Calculated properties

| compound | system | method | remark | desorption energy of the etch product [eV] |
|---|---|---|---|---|
| ZrF4 (β polymorph), (-111) surface | reaction ZrCl2* + 2 F* → Zr vacancy + ZrF2Cl2(g) at a top Zr atom (originally bonded to 6 F), 1.80 nm² cell | r²SCAN+rVV10 | not checked against measurements | 2.37 |
| F-covered monoclinic ZrO2(-111), 18.0 F atoms/nm² | reaction Zr(acac)2* + 2 F* → Zr vacancy + ZrF2(acac)2(g) at a top Zr atom (originally bonded to already come out onto the surface, 6.4 Å from its site, and has 6 F), in a rebuilt form of the surface, 1.33 nm² cell | r²SCAN+rVV10 | not checked against measurements; crowded by its periodic images; includes a rearrangement of the surface; the surface has many rebuilt forms, and lower ones may exist; the surface is metastable, as it has a lower form | 3.69 |
| clean w-ZnO(10-10) | reaction ZnCl2(CO)* + 2 H* (on O) → Zn vacancy holding 2 H + ZnCl2(CO)(g) at a top Zn atom (originally bonded to 3 O), 1.34 nm² cell | ωB97M-V//r²SCAN+rVV10 | not checked against measurements; a state may be metastable | 3.13 |
| YF3(010) surface | reaction Y(NMe2)2* + F* → Y vacancy + YF(NMe2)2(g) at a top Y atom (originally bonded to 8 F), 1.66 nm² cell | rev-vdW-DF2//r²SCAN+rVV10 | not checked against measurements; a state may be metastable | 5.42 |